First-principles data

crystal & system & theory & d_min(C–C) at the defect [Å] & net μ_spin [Bohr magnetons] \\
\hline
diamond (C) & native carbon interstitial, q = -1, symmetry D2, approximately D2d & DFT (r2SCAN) & 1.292 & 1 \\